Calculated properties

According to evGW0@r2SCAN, Sn₃PtS₇Te (No. 160) has a computed minimum vertical band gap of 1.190 eV.